Calculated properties

DFT (r2SCAN) predicts that a Si dangling bond (backed by two N and one O) with added S near the interface of SiO2 on Si3N4 (0.7 Å into the amorphous Si3N4 from interface 2) (remark: one site in one model; the site was built around H, so may be tight; a lower structure may be missing; not checked against measurements) has a ΔE_r of passivation with orthorhombic S8 as source (ΔE_r < 0 exothermic), E_F = midgap of a-Si3N4 of -0.97 eV and a passivation energy by reaction with H2S and release of H2, negative if exothermic, Fermi level at midgap of amorphous Si3N4 of -0.69 eV.

r2SCAN+rVV10 gives the etch step COF2(g) → COF (on 1 La and 1 O) + F (on 3 La), with the surface's La-O formed (COF2 breaking its C-F bond) on bare (0001) surface of hexagonal La2O3 (1.20 nm² cell) (remark: the saddle covers only a later part of the step) a change Δp in the outward component of the cell's electric dipole moment from the starting surface to the activated complex of -0.67 e Å.

rev-vdW-DF2 gives an ordered monolayer of the phosphonic acid C8H19O3P (R-PO(OH)2 → RPO3* + H2, R = octyl) on bare (110)-oriented tantalum surface (5.21 molecules per nm², 2 per cell) (remark: not checked against measurements) an average reaction energy per adsorbate (uncoated surface and gas as reference, negative = favourable) of -4.11 eV, a reaction energy per unit area relative to the uncoated surface and gas-phase molecules (negative = favorable) of -21.4 eV/nm² and a substrate work function before coating of 5.06 eV.

r2SCAN+rVV10//rev-vdW-DF2 predicts that the sublimation 1/2 Nb2(C3H9NSi)2(NMe2)6(s) → NbC9H27N4Si(g) (C3H9NSi has SMILES C[Si](C)(C)[N-2]) (molecular crystal, space group P-1, 6 formula units per primitive cell, hypothetical packing copied from the Ta analogue) (remark: the same calculation in rev-vdW-DF2 missed its lab check on differences between like compounds) has an electronic sublimation energy (no vibrational corrections) of 128.3 kJ/mol and a sublimation enthalpy at 298 K from the static energy with a −2RT correction of 123.3 kJ/mol.